HSE06 run on Mn4AlGa3Ge4 in I4mm finished: theoretical band gap = 0.00 eV
PET-OMat-S (machine-learned potential) run on GdH2O2Cl in P2_1/m, Zr_Gd, 1-in-4 replacement finished: substitution energy = 1.71 eV
r2SCAN run on In7GaAs5Sb3 in R3m, neutral V_Sb (site 1 of 3), vs. pure elements, 48 atoms/cell finished: formation energy = 2.01 eV
OFR2 run on LaCo2 in Fd-3m finished: density of states within about 0.4 eV of the Fermi level = 1.008 states/eV per atom, spin polarisation near the Fermi level = -42.15 %, largest spin moment on one atom = 0.787 μB
HSEsol run on YAgAl in P3m1 finished: density of states within about 0.4 eV of the Fermi level = 0.389 states/eV per atom
PBEsol run on TiSn3S7Se in R3m, neutral Se_i, cell size N_atoms = 24 finished: theoretical gap between filled and empty levels = 0.000 eV
HSE06 run on LaY3Ni8 in Cm, neutral V_Ni (site 3 of 4), cell size N_atoms = 36 finished: density of states within about 0.4 eV of the Fermi level = 0.388 states/eV per atom
r2SCAN+rVV10 run on BaRu2O8 in P-1, N substituting for O (site 3 of 3), 1 in 24 finished: density of states within about 0.4 eV of the Fermi level = 0.379 states/eV per atom, spin polarisation near the Fermi level = 83.65 %, net spin moment of the cell = 5 μB, largest spin moment on one atom = 0.469 μB
r2SCAN run on Ba2CoN2 in C2/m finished: volume = 20.3 Å³ per atom
r2SCAN+D3(BJ)+SOC run on HgZn4Te5 in I-4m2, (100) surface, 6.5 Å film (remark: doubtful: it includes the strain energy of another functional's geometry) finished: surface energy = 0.41 J/m²
HSE06 run on ferroelectric CsH2AsO4, S_O (site 1 of 2), 1-in-16 replacement finished: lattice constant a = 11.85 Å, lattice constant b = 11.48 Å, lattice constant c = 8.081 Å, mean distance from the doped site to its nearest neighbour = 2.042 Å, change in volume per atom = 4.657 %
HSE06 run on Ta2O5 in Pmmn, Rh_Ta, doped with 12.5% rhodium finished: theoretical widest gap near the Fermi level = 1.887 eV, theoretical gap between filled and empty levels = 1.887 eV, net spin moment of the cell = 2 μB, largest spin moment on one atom = 0.807 μB [experimental value: undoped Ta2O5 (phase not stated): band gap 3.9 eV]